DFT results

a dangling bond on an Al atom bonded to three N, near Si3N4/polar-Al0.25Ga0.75N interfaces (0.7 Å into the Al0.25Ga0.75N from interface 1, the metal face, (0001), of Al0.25Ga0.75N against Si3N4, total charge 0, reaction: among the atoms of Al-H + HF, a step that breaks Al-H and N-H and forms H-H) was studied in hybrid DFT (HSE06) (remark: one path at one site in one model; not checked against measurements), where its E(initial) w.r.t. isolated passivated site (q = 0) + gas-phase HF equals -0.63 eV, its final-state energy EFS measured from the neutral passivated site and gas-phase HF at infinite separation equals -0.80 eV and its total-energy change from separated reactants to separated products equals -1.71 eV.

Within hybrid DFT (HSE06), a Si dangling bond (backed by three Si, a centre of the Pb family) near the interface of Si2N2O/Si(001) interface (0.8 Å into the Si from interface 1, total charge 0, reaction: Si-H + HF → Si-F + H2) (remark: one path at one site in one model; an end point may not be fully relaxed; the path dips below its start; not checked against measurements) is found to have an E(initial) w.r.t. isolated passivated site (q = 0) + gas-phase HF of 0.78 eV.

a Ga dangling bond back-bonded to three N atoms near the interface of Si3N4 on the polar faces of GaN (0.6 Å into the GaN from interface 1, the Ga face, (0001), of GaN against Si3N4, total charge 0, reaction: among the atoms of Ga-H + HF, a step that breaks Ga-H, Ga-F, Si-F and N-H and forms Ga-F and H-H) was studied in HISS (remark: one path at one site in one model; not checked against measurements), where its E(initial) w.r.t. isolated passivated site (q = 0) + gas-phase HF equals -0.66 eV, its final-state energy EFS measured from the neutral passivated site and gas-phase HF at infinite separation equals -0.07 eV and its total-energy change from separated reactants to separated products equals -0.93 eV.